Within rev-vdW-DF2, the band of the rock of CH3 bonded to Si (the highest in wavenumber of 3 such; 3 modes per cell) at the reacting site before the step O-SiMe3* + HfCl4 → O-HfCl3* + SiMe3Cl (earlier: SiMe3(NMe2) binds at O-H and loses NMe2 as HNMe2) on α-cristobalite SiO2(101) with 4.9 single silanols per nm² (1.6 nm² cell) (remark: such values missed their lab check in r2SCAN+rVV10) is found to have an intensity-weighted mean harmonic frequency of 839 cm^-1.
Within r²SCAN+rVV10, a loss peak (mostly the antisymmetric N-H stretch of NH2 bonded to two Hf) in the infrared difference spectrum (after less before, reacting groups only, field normal to the surface, 20 cm-1 line width) of the step N-H* + MoO2Cl2 → N-MoO2Cl* + HCl on amine-functionalized monoclinic HfO₂(001) (3.8 bridging NH₂ per nm², 3.8 bridging OH per nm²) (1.1 nm² per periodic cell) (remark: such values missed their lab check in r2SCAN+rVV10; the product may have lower forms) is found to have an ω_harm of 3556 cm^-1.